First-principles data

ωB97X-D3(BJ) gives gaseous RuI(CO)3 (name: tricarbonyliodoruthenium) a largest C-Ru-I angle of 180 degrees. ωB97X-D3(BJ) gives gaseous RuI(CO)4⁻ (singlet, anion of: tetracarbonyliodoruthenium) a largest C-Ru-I angle of 119 degrees.